DFT results

the reaction SiH2N(CH3)2* → SiHN(CH3)2* + H* on Si-terminated tetragonal WSi2(112) by harmonic transition-state theory on r2SCAN+rVV10//rev-vdW-DF2 (remark: the same calculation in rev-vdW-DF2 missed its lab check on barriers; the surface itself rearranges) -> common logarithm of the rate constant of the back reaction in s⁻¹ per site, at 300 °C and unit coverages 6.8
the reaction Mo((CH3)3CN)2(CH3)Cl* + H* → Mo((CH3)3CN)2Cl* + CH4* on Mo(110) by harmonic transition-state theory on optB88-vdW//rev-vdW-DF2 (remark: the same calculation in rev-vdW-DF2 missed its lab check on barriers; further bonds break past the saddle) -> common logarithm of the rate constant of the back reaction in s⁻¹ per site, at 300 °C and unit coverages 3.0